DFT results

## hydroxylated monoclinic ZrO2(-111), with 4.5 bridging OH per nm², reaction O-H* + Ru(tmm)(CO)3 → O-Ru(CO)3(tmm·H)* (Ru(tmm)(CO)3 = tricarbonyl(trimethylenemethane)ruthenium) at a full inhibitor layer of butanal (bound by butanal + H* → C4H9O*; 3.0 per nm²), less one molecule per cell,, 1.33 nm² cell, gas at 10 Pa
transition-state theory on ωB97M-V//r2SCAN+rVV10 results
remark: not checked against measurements; from a constrained structure, not a true saddle; the true top may be higher; with estimated vibrations
Arrhenius activation energy of the reaction from the adsorbed state at 250 °C: 1.38 eV
log10(k/s⁻¹) from the adsorbed state at 250 °C: 0.7
log10(k_−1/s⁻¹) for the reverse step at 250 °C: 4.1
log10 of the forward rate per site in s⁻¹ at 250 °C, ignoring the reverse reaction: -3.6

## surface reaction N(CH₃)₂(ads) + HCOOH(ads) → HN(CH₃)₂(ads) + HCOO(ads) on Mo(111)
r2SCAN+rVV10//rev-vdW-DF2 results
remark: the same calculation in rev-vdW-DF2 missed its lab check
E_act vs. separately adsorbed reactants: 0.48 eV

## decomposition CH₃C(CH₂)OH* → CH₃C(CH)OH* + H* over MnP-structured RhSi (011), Si termination, axes b < a < c
harmonic transition-state theory on optB88-vdW//rev-vdW-DF2 results
remark: the same calculation in rev-vdW-DF2 missed its lab check on barriers
log10(kf/s⁻¹) at 200 °C: 6.7
log10(kf/s⁻¹) at 300 °C: 7.8
log10(kf/s⁻¹) at 400 °C: 8.6
log10 of the reverse rate coefficient in s⁻¹ per surface site at 300 °C, for unit coverages of the reacting species: 6.8
log10 of the reactive sticking coefficient at 300 °C: -0.2

## the gas-phase dissociative ionization e⁻ + SnHEt3 → SnEt3⁺ + H + 2 e⁻
ωB97M-V//ωB97X-D3(BJ) results
remark: not checked against measurements
thermochemical threshold at 0 K: 9.32 eV

## reaction Co(O)H₂(g) → Co(O)H(g) + H(g)
B2GP-PLYP-D3(BJ)//ωB97X-D3(BJ) results
remark: not checked against measurements; the double hybrid and the other functionals disagree; spin-contaminated; a species has a lower, rearranged form; the neutral has a lower form
BDE at 0 K: 0.14 eV

## the aqueous cleavage of the Si-Si bond of SiH2-SiH2 in the ring SiH2(SiH2)3 (a cluster model of amorphous silicon) by HF, 3 further explicit waters, etchant at 1 mol/L, associative path
r2SCAN-D4/SMD//B3LYP-D4 results
remark: this method missed its lab check
ΔGRC relative to isolated reactants (T = 25 °C): 31.5 kJ mol⁻¹
G_rel of the 1st TS (Si–F formation with 2-fold H transfer, 25 °C, separated reactants as reference): 66.6 kJ mol⁻¹
free energy of intermediate 1 (adduct) at 25 °C with respect to the separated reactants: 63.3 kJ mol⁻¹
G_rel of the second TS (Si–Si bond rupture, 25 °C, zero at the isolated reactants): 68.1 kJ mol⁻¹
G(INT2) − G(separated reactants) at 25 °C (bond broken, new group on the center): 53.7 kJ mol⁻¹
ΔG(TS3, 2 H transfers) vs. separated reactants at 25 °C: 55.0 kJ mol⁻¹

## wurtzite gallium mononitride (P6₃mc), gallium-site copper (Cu_Ga), charge -1, spin 1/2, about Cs symmetry, nucleus: N with 3 Ga at 1.92 Å and 1 Cu at 1.96 Å, 1.96 Å from the atom with the most spin
HSE06 results
isotropic part of the nitrogen-14 hyperfine tensor: 26.0 MHz
nitrogen-14 anisotropic hyperfine parameter (A∥ − a)/2: 7.07 MHz
¹⁴N quadrupole coupling constant e²qQ/h: 0.12 MHz
quadrupolar asymmetry parameter ηQ: 0.04
integrated spin magnetization in the atom's Voronoi volume: 0.139 electrons
spin-up minus spin-down s occupation in the atom's PAW sphere: 0.010 electrons

## O vacancy in TiN(001)/m-ZrO₂(010)/TiN(001), monoclinic ZrO₂ region, 4.6 Å away from the last atomic plane of the electrode at interface 1, bonded to 3×Zr, 9.2×10¹³ cm⁻²
r2SCAN results
remark: one site in one model; includes another atom's leaving its site; not checked against measurements
formation energy with EF at the electrode Fermi level, relative to O₂ molecules: 5.79 eV
scavenging energy to move this site's O into the electrode (negative if favourable) (on an inner site of the electrode's N in its middle plane, which is pushed towards the interface or into it): 7.27 eV
O scavenging energy, site to pre-existing electrode N vacancy (negative if favorable): 1.21 eV
ΔE_seg of O from this site to the nearer interface (negative = favourable): 0.25 eV